DFT results

bowieite (rhodium(III) sulfide), (100) surface plane, outermost layer S, subsurface Rh, from the bulk band edges by HSE06 → VBM depth below vacuum 5.62 eV
Al17O21N3 (P1), Al vacancy, site 1a at 0.0 1.0 0.51, in the growth that favours it most by r2SCAN with HSE06 band edges (remark: further charges may be stable) → formation energy ΔEf with the Fermi level at the center of the bandgap 3.37 eV
perovskite calcium zirconium sulfide (Pnma, #62), Zr interstitial by r2SCAN with HSE06 band edges (remark: further charges may be stable) → no. of unpaired electrons for defect charge +4 0.00, no. of unpaired electrons for defect charge +3 1, no. of unpaired electrons for defect charge +1 1
Sr₃Te₂Se (P3̄m1, #164), (101̄1) surface plane, outermost layer a half layer of Se, subsurface Sr, from the bulk band edges by r2SCAN+rVV10 → E_vac − E_CBM 2.84 eV
triclinic magnesium pyroborate, Cl substituting for O, 2i position, fractional coordinates 0.27, 0.72, 0.51 by r2SCAN with HSE06 band edges → PL band width W(300 K) for hole capture by the -1 state 1.13 eV
GaSr₂SiP (P2₁/m, #11), B substituting for Si, under the most favorable growth conditions for the defect by r2SCAN+rVV10 with HSE06 band edges → formation energy ΔEf with the Fermi level at the center of the bandgap 2.49 eV
SnCd₂GeP₄ (I4̄, #82), In substituting for Cd, under growth conditions most conducive to the defect, on the 2a site at (0, 0, 0) by r2SCAN with HSE06 band edges (remark: further charges may be stable) → formation energy ΔEf with the Fermi level at the center of the bandgap -0.01 eV
Ba8Al10O5(BO3)12 (P-1), N on O's site, site 2i at 0.2 0.85 0.33 by r2SCAN with HSE06 band edges (remark: further charges may be stable) → 300 K emission peak width (FWHM) for capture of a CBM electron by the 0 charge state 0.83 eV
PbGaO₄B (Pnma, #62), (001) surface plane, outermost layer O, subsurface Pb, B, 2 O, O and 2 Ga, from the bulk band edges by HSE06 → VBM depth below vacuum 8.05 eV
TaTe₃ (Cmcm, #63), (041) surface plane, outermost layer Te, subsurface Te, Ta and Te by r2SCAN+rVV10 → perpendicular relaxation of the outermost tellurium atoms away from the slab's central plane -0.17 Å
HZO (Pc, #7), La substituting for Hf next to Al substituting for Hf, chemically ordered alloy by PBE0 (remark: the host may rearrange around Al_Hf–La_Hf(+1); the host may rearrange around Al_Hf–La_Hf(0)) → trap level Et − Ev (1+/0) 0.83 eV
BaCu2SnS4 (P3121), N on S's site, site 6c at 0.11 0.77 0.5, in the growth that favours it most by r2SCAN with HSE06 band edges → formation energy ΔEf with the Fermi level at the center of the bandgap 2.99 eV